According to PBEsol on r2SCAN+rVV10 geometries, a slab model of the orthorhombic Pca21 Hf0.5Zr0.5O2 (100) surface (free-standing, 6 cation layers) (P along c, Hf/Zr alternating planes, 1×2, bare, 1×Ba_Hf and 1×V_O per 51 Å² cell, dopants in cation layer 2 from the undoped film's lower-vacuum-level face) (remark: the same calculation in r2SCAN+rVV10 missed its lab check; includes a lasting rearrangement of the host) has an E_seg for Ba from the film centre, negative if favourable of -0.779 eV per Ba.
According to LDA on r2SCAN+rVV10 geometries, free-standing TiO2 in the rutile structure (P42/mnm, (110) slab, thickness = 6 cation layers) (bare 2×1 supercell of 38 Å² with 1 Ba substituting for Ti and 1 O vacancy, dopants in cation layer 2 from the surface) (remark: the same calculation in r2SCAN+rVV10 missed its lab check) has an E_seg for Ba from the film centre, negative if favourable of -0.755 eV per Ba.
According to r2SCAN+rVV10, a free-standing ZrO2 slab (parent phase: tetragonal P42/nmc, orientation: (101), cation layers: 6) (orientation given for a 3.6 × 3.6 × 5.2 Å bulk cell, uncapped, barium doping in the second cation plane, 1 Ba in place of Zr with 1 oxygen vacancy per 45 Å² cell) (remark: this method missed its lab check; includes the doped film's leaving its phase with the dopants in the middle) has an E_seg for Ba from the film centre, negative if favourable of -0.490 eV per Ba.